DFT results

formula & space group & case & functional & one-dimensional root-mean-square displacement of barium at 298 K from dispersion-corrected r2SCAN [Å] \\
\hline
RbBaP (rubidium barium phosphide) & P-421m & element: Ba & r2SCAN+rVV10, harmonic & 0.146 \\